Computed values

CaWO4 (I41/a), on the r2SCAN structure; HSE06 with spin-orbit coupling; calculated VBM–CBM gap 5.67 eV